{"formula": "interstitial H near the interfaces of the HfO2/SiO2/Si(001) structure", "case": "depth 0.7 Å in Si at interface 1 (top (001) Si face against SiO2), bonded to 2 Si in charge state +1 and to 1 Si in charge state -1", "xc": "DFT (r2SCAN)", "remark": "one site in one model; a metastable level in HSE06; the same calculation in HSE06 missed its lab check", "transition level above valence band of Si (+1/0) [eV]": 0.63, "transition level above valence band of Si (0/-1) [eV]": 0.68}
{"formula": "gaseous ReBr2", "case": "name: rhenium dibromide", "xc": "binary-encounter-Bethe (BEB) theory on Hartree-Fock orbitals with an ωB97M-V threshold", "remark": "not checked against measurements; Hartree-Fock's electronic state may differ from DFT's", "electron-impact ionization rate coefficient (Maxwellian electrons, kT = 2 eV) [m³/s]": 4.6e-16, "electron-impact ionization rate coefficient (Maxwellian electrons, kT = 3 eV) [m³/s]": 3.6e-15, "electron-impact ionization rate coefficient (Maxwellian electrons, kT = 5 eV) [m³/s]": 2.2e-14, "electron-impact ionization rate coefficient (Maxwellian electrons, kT = 10 eV) [m³/s]": 1e-13}
{"formula": "elementary step SiHOH* + * → OH* + SiH* on Mo(321)", "xc": "r²SCAN+rVV10//rev-vdW-DF2", "remark": "the same calculation in rev-vdW-DF2 missed its lab check; further bonds break past the saddle", "activation barrier from the adsorbed reactant [eV]": 0.29}
{"formula": "the gas-phase ion-pair formation e⁻ + HfF4(NH3) → HfF4⁻ + NH3⁺ + e⁻", "xc": "PBE0-D3(BJ)//ωB97X-D3(BJ)", "remark": "not checked against measurements", "thermochemical threshold energy at 0 K [eV]": 10.59}